DFT results

With r²SCAN, we obtain for wz-ZnO with a cation-site Ca concentration of 25% ((0001)-oriented film at +3% biaxial strain, single Zn36Ca12O48 special quasirandom structure) (remark: not checked against measurements) a clamped static relative permittivity perpendicular to the c axis of 9.25 and an ε_33^S (static) of 11.52.
Calculations on wurtzite GaN with Sr on 8.33% of the cation sites and Hf on 8.33% of the cation sites (stress-free, one quasi-random Ga40Sr4Hf4N48 cell) with HSE06 (remark: not checked against measurements) yield a clamped static relative permittivity perpendicular to the c axis of 10.34 and an ε_33^S (static) of 12.23.
With LDA, we obtain for wurtzite-type ZnO with sodium substituted on 16.7% and yttrium on 16.7% of the cation sites (zero stress, one Zn32Na8Y8O48 special quasirandom structure (SQS)) (remark: not checked against measurements) a clamped static relative permittivity perpendicular to the c axis of 11.73 and an ε_33^S (static) of 13.17.
Calculations on wz-ZnS with a cation-site Mg concentration of 33.3% (zero stress, one Zn32Mg16S48 special quasirandom structure (SQS)) with r2SCAN+rVV10 (remark: not checked against measurements) yield a clamped static relative permittivity perpendicular to the c axis of 7.53, an ε_33^S (static) of 7.99, an ion-clamped dielectric constant perpendicular to c of 4.80 and an extraordinary component of the high-frequency dielectric tensor, E ∥ c of 4.89.
With r2SCAN+rVV10, we obtain for wz-GaN with a cation-site Fe concentration of 4.17% (zero stress, one Ga46Fe2N48 special quasirandom structure (SQS)) (remark: not checked against measurements) a clamped static relative permittivity perpendicular to the c axis of 9.79 and an ε_33^S (static) of 10.82.
With LDA, we obtain for wurtzite-type GaN with lithium substituted on 4.17% and tantalum on 4.17% of the cation sites (zero stress, one Ga44Li2Ta2N48 special quasirandom structure (SQS)) (remark: not checked against measurements) a clamped static relative permittivity perpendicular to the c axis of 10.24 and an ε_33^S (static) of 11.62.
With r²SCAN, we obtain for wurtzite-type GaN with beryllium substituted on 4.17% and silicon on 4.17% of the cation sites (zero stress, one Ga44Be2Si2N48 special quasirandom structure (SQS)) (remark: not checked against measurements) a clamped static relative permittivity perpendicular to the c axis of 9.66 and an ε_33^S (static) of 10.70.